Computed values

According to r²SCAN, monoclinic Al5InAsSb5 (Cm) has an average Al-site bond length (4 nearest neighbors) of 2.643 Å.

At the LAK level, wurtzite indium antimonide shows an enthalpy of formation of -0.33 eV/atom. Experimentally, InSb (cubic, F-43m) has a formation enthalpy of -30.5 kJ/mol (298 K).